First-principles data

crystal  system  functional  remark  result
substrate-free HfO₂ film with a thickness of 3 cation layers, cut parallel to the (111) plane of the polar Pca21 crystal  polar axis ∥ c, uncapped, with in-plane lattice relaxation, areas quoted as cut  HSE06 on r2SCAN+rVV10 geometries  not checked against measurements; includes the effect of the field from its faces' net charge  excess energy per surface area (mean of both faces, relative to the crystal) 1.221 J/m²; energy relative to the bulk monoclinic (P21/c) phase 642.9 meV per cation
substrate-free ZrO₂ film with a thickness of 4 cation layers, cut parallel to the (001) plane of the polar Pca21 crystal  polar axis along c, bare slab, optimized in-plane lattice constants, areas and face labels from the as-cut cell and its polarization  r2SCAN on r2SCAN+rVV10 geometries  not checked against measurements; the film left that phase as it relaxed, and what it became depends on the search  excess energy per surface area (mean of both faces, relative to the crystal) 0.897 J/m²; energy relative to the bulk monoclinic (P21/c) phase 423.7 meV per cation; vacuum level at the polarization's positive face minus that at its negative face 0.00 eV
substrate-free Hf₀.₅Zr₀.₅O₂ film with a thickness of 8 cation layers, cut parallel to the (011) plane of the polar Pca21 crystal  polar c axis, alternating Hf and Zr planes, relaxed in-plane lattice parameters, as-cut areas used, clean surfaces labeled by the as-cut polarization  r2SCAN on r2SCAN+rVV10 geometries  not checked against measurements; the film left that phase as it relaxed, and what it became depends on the search  excess energy per surface area (mean of both faces, relative to the crystal) 1.082 J/m²; energy relative to the bulk monoclinic (P21/c) phase 370.9 meV per cation; vacuum level at the polarization's positive face minus that at its negative face 0.00 eV